Ga2CS (R3m), -1% uniaxial strain along [0001] | r2SCAN+D3(BJ) | E_strain 0.881 meV per atom | uniaxial stress σ (positive in tension) -1.688 GPa
LiOH (#160), -3% uniaxial strain along [0001] | PBEsol | E_strain 2.547 meV per atom | uniaxial stress σ (positive in tension) -3.138 GPa
Sc2GeSiO7 (#8), -1.6% biaxial strain in the (001) plane | PBE (remark: doubtful: it includes the strain energy of another functional's geometry) | E_strain 10.03 meV per atom
high quartz (SiO2), -1% biaxial strain in the (0001) plane | PBE | E_strain 1.400 meV per atom | mean in-plane stress (negative in compression) -1.432 GPa
FeCoNi2 (Pmma), +1.6% biaxial strain in the (001) plane, other dimensions held | EAM (force field) | E_strain 6.406 meV per atom | mean in-plane stress (negative in compression) 5.472 GPa
Fe14CoNi (#65), -1.5% biaxial strain in the (001) plane, other dimensions held | MACE-MPA-0 (machine-learned potential) | E_strain 8.040 meV per atom | mean in-plane stress (negative in compression) -7.396 GPa
SrPbRu2O6 (#38), +1.6% biaxial strain in the (001) plane | MACE-MPA-0 (machine-learned potential) | E_strain 4.224 meV per atom | mean in-plane stress (negative in compression) 3.339 GPa
HfTi3O8 (#21), +1.5% biaxial strain in the (100) plane | PBEsol | E_strain 3.161 meV per atom | mean in-plane stress (negative in compression) 3.032 GPa
β-InSe (P63/mmc), +1.6% biaxial strain in the (0001) plane | MACE-MPA-0+D3(BJ) (machine-learned potential) | E_strain 3.979 meV per atom | mean in-plane stress (negative in compression) 1.263 GPa
BaW6O18 (#183), -3% biaxial strain in the (0001) plane | PBEsol (remark: doubtful) | E_strain 39.66 meV per atom
tausonite (SrTiO3), -3% biaxial strain in the (111) plane | rigid-ion Morse (force field) | E_strain 27.76 meV per atom | mean in-plane stress (negative in compression) -12.96 GPa
luzonite-type InGa3As4, +1.2% biaxial strain in the (001) plane | r2SCAN (remark: doubtful: it includes the strain energy of another functional's geometry) | E_strain 0.910 meV per atom
Ga3PAs2 (#156), +1% biaxial strain in the (0001) plane | GFN1-xTB (tight binding) | E_strain 1.767 meV per atom | mean in-plane stress (negative in compression) 1.198 GPa
CuBiO2 (#71), -2.25% biaxial strain in the (010) plane | PET-MAD-S 1.6 (machine-learned potential) | E_strain 9.891 meV per atom | mean in-plane stress (negative in compression) -4.520 GPa
NaNO2 (Imm2), +1.6% uniaxial strain along [010] | CHGNet 0.3.0 (machine-learned potential) | E_strain 0.461 meV per atom | uniaxial stress σ (positive in tension) 0.421 GPa
K2ClBr (R-3m), -1.6% biaxial strain in the (0001) plane | MACE-MPA-0 (machine-learned potential) | E_strain 1.508 meV per atom | mean in-plane stress (negative in compression) -0.431 GPa
Hg4SSeTe2 (#156), +1.6% uniaxial strain along [0001] | PET-OMAD-S (machine-learned potential) | E_strain 1.478 meV per atom | uniaxial stress σ (positive in tension) 0.945 GPa
Ti2GeSi3 (#13), +1% biaxial strain in the (001) plane | PET-OMat-S (machine-learned potential) | E_strain 2.314 meV per atom | mean in-plane stress (negative in compression) 2.481 GPa
wurtzite HgTe, -1.2% biaxial strain in the (11-20) plane | SevenNet-l3i5 (machine-learned potential) | E_strain 1.609 meV per atom | mean in-plane stress (negative in compression) -0.565 GPa
Ca4SnPbO8 (P2/m), -1% biaxial strain in the (100) plane | PET-OMAD-S (machine-learned potential) | E_strain 1.947 meV per atom | mean in-plane stress (negative in compression) -2.398 GPa
Cd5S2SeTe2 (R3m), +1% biaxial strain in the (0001) plane | MACE-MPA-0 (machine-learned potential) | E_strain 1.438 meV per atom | mean in-plane stress (negative in compression) 0.723 GPa
W2MoSi6 (C222), +1.5% uniaxial strain along [100], other dimensions held | PBEsol | E_strain 3.967 meV per atom | uniaxial stress σ (positive in tension) 6.330 GPa
fluorite CaF2, +2% biaxial strain in the (001) plane, other dimensions held | PBEsol | E_strain 5.535 meV per atom | mean in-plane stress (negative in compression) 3.914 GPa
HgO (P3221), +1.5% uniaxial strain along [1-100], other dimensions held | MACE-MPA-0+D3(BJ) (machine-learned potential) | E_strain 0.703 meV per atom | uniaxial stress σ (positive in tension) 0.864 GPa
Bi2Te3, 2D sheet, +2.25% biaxial strain in its plane | PET-OMAD-S (machine-learned potential) | E_strain 5.624 meV per atom | mean in-plane stress (σxx + σyy)/2 (negative in compression) 1.167 N/m
PbFI, 2D sheet, +1.5% biaxial strain in its plane | PBE | E_strain 1.955 meV per atom | mean in-plane stress (σxx + σyy)/2 (negative in compression) 0.801 N/m
PbSrNb2O6 (#123), -1.2% biaxial strain in the (001) plane | PET-OMAD-S (machine-learned potential) | E_strain 4.571 meV per atom | mean in-plane stress (negative in compression) -4.753 GPa
NbS2, 2D sheet, -1.5% uniaxial strain in its plane, at right angles to a shortest lattice vector | PET-OMAD-S (machine-learned potential) | E_strain 1.547 meV per atom | uniaxial stress (tension positive) -1.096 N/m
C, sheet, +3% biaxial strain in its plane | rSCAN | E_strain 56.08 meV per atom | mean in-plane stress (σxx + σyy)/2 (negative in compression) 11.40 N/m
altaite (PbTe), +2% uniaxial strain along [001] | revPBE | E_strain 3.848 meV per atom | uniaxial stress σ (positive in tension) 1.640 GPa
SnPtSe4 (#13), -2.4% uniaxial strain along [010], other dimensions held | rev-vdW-DF2 | E_strain 5.835 meV per atom | uniaxial stress σ (positive in tension) -3.247 GPa
Suzuki phase Li6MgF8, -1% biaxial strain in the (110) plane | PET-MAD-S 1.6 (machine-learned potential) | E_strain 0.782 meV per atom | mean in-plane stress (negative in compression) -1.421 GPa